DFT results

- orthorhombic Sc₂BiSbO₈ [Cmmm], (010) face, 6.9 Å film: hybrid DFT (HSE06) mean nearest-neighbour (NN) spacing 2.009 Å, distance between the top and bottom atomic planes of the slab 6.340 Å, closest atom–atom distance 1.967 Å
- monoclinic TaRh intermetallic [P2/m], (001) face, 18.1 Å film: DFT (r2SCAN) mean nearest-neighbour (NN) spacing 2.681 Å, distance between the top and bottom atomic planes of the slab 16.05 Å, closest atom–atom distance 2.618 Å
- tetragonal Nb₅S₂ (niobium sulfide) [I4/mmm], (110) face, 11.8 Å film: DFT (r2SCAN) mean nearest-neighbour (NN) spacing 2.564 Å, distance between the top and bottom atomic planes of the slab 10.06 Å, closest atom–atom distance 2.443 Å
- tetragonal Ta₂Co₂AlSb (tantalum cobalt aluminum antimonide) [I4̄2d], (110) face, 8.2 Å film: DFT (r2SCAN) mean nearest-neighbour (NN) spacing 2.422 Å, distance between the top and bottom atomic planes of the slab 6.764 Å, closest atom–atom distance 2.367 Å
- tetragonal Ti₄CrPd₃ intermetallic [P4/mmm], (110) face, 4.1 Å film: DFT (PBEsol) mean nearest-neighbour (NN) spacing 2.505 Å, distance between the top and bottom atomic planes of the slab 2.317 Å, closest atom–atom distance 2.352 Å
- monoclinic VFe₂Pt₂ intermetallic [C2/m], (110) face, 9.5 Å film: DFT (PBEsol) (remark: doubtful) mean nearest-neighbour (NN) spacing 2.554 Å, distance between the top and bottom atomic planes of the slab 8.733 Å, closest atom–atom distance 2.514 Å
- monoclinic ordered In₀.₅Ga₀.₅S₀.₂₅Se₀.₇₅ [Pm], two-dimensional crystal, 2 layers: HSE06+D3 mean nearest-neighbour (NN) spacing 2.461 Å, separation of the outermost nuclei along the surface normal 13.56 Å, mean layer spacing 8.417 Å
- tetragonal Ir₅CoAl₄ intermetallic [P4/mmm], (110) face, 4.2 Å film: DFT (PBEsol) mean nearest-neighbour (NN) spacing 2.545 Å, distance between the top and bottom atomic planes of the slab 2.300 Å, closest atom–atom distance 2.482 Å
- monoclinic SbVO₄ [P2₁/c], (001) face, 10.3 Å film: DFT (PBEsol) (remark: not the ground state) mean nearest-neighbour (NN) spacing 1.878 Å, distance between the top and bottom atomic planes of the slab 9.049 Å, closest atom–atom distance 1.687 Å
- tetragonal Zr₄CoPd intermetallic [P4/mcc], (101) face, 6.2 Å film: DFT (r2SCAN) mean nearest-neighbour (NN) spacing 2.583 Å, distance between the top and bottom atomic planes of the slab 4.670 Å, closest atom–atom distance 2.451 Å
- ytterbium trialuminide, (311)-oriented slab, about 8 Å thick, with In for the outermost Al: DFT (PBEsol) mean nearest-neighbour (NN) spacing 2.850 Å, separation of the outermost nuclei along the surface normal 6.971 Å, separation between a replacement atom and the closest atom in the rest of the thin film 2.816 Å
- orthorhombic YRuSi (yttrium ruthenium silicide) [Pnma], (010) face, 6.4 Å film: DFT (r2SCAN) mean nearest-neighbour (NN) spacing 2.545 Å, distance between the top and bottom atomic planes of the slab 4.496 Å, closest atom–atom distance 2.389 Å
- monoclinic PdNi₂Sn₄ intermetallic [C2/m], (110) face, 11.6 Å film: DFT (r2SCAN) mean nearest-neighbour (NN) spacing 2.604 Å, distance between the top and bottom atomic planes of the slab 10.86 Å, closest atom–atom distance 2.532 Å
- cubic Na₃NbSe₄ (sodium niobium selenide) [I4̄3m], (001) face, 11.0 Å film: hybrid DFT (HSE06) mean nearest-neighbour (NN) spacing 2.641 Å, distance between the top and bottom atomic planes of the slab 10.39 Å, closest atom–atom distance 2.390 Å
- Y2OBr2 [C2/m], sheet, 1 layer: r2SCAN+D3(BJ) mean nearest-neighbour (NN) spacing 2.488 Å, separation of the outermost nuclei along the surface normal 6.761 Å, unit cell dimension a 3.889 Å, lattice parameter b 6.637 Å
- orthorhombic ordered Hf₀.₅Ti₀.₅Te₂ [Imma], (110) face, 11.0 Å film: DFT (r2SCAN) mean nearest-neighbour (NN) spacing 2.737 Å, distance between the top and bottom atomic planes of the slab 9.056 Å, closest atom–atom distance 2.645 Å